Task: estimate the B3LYP result for brookite titanium dioxide (#61) ([010], [001] shear strain component = +2.25%).
Answer: computed band gap Eg 4.16 eV
As measured, unstrained TiO2 (brookite, Pbca) has a band gap of 3.1 eV.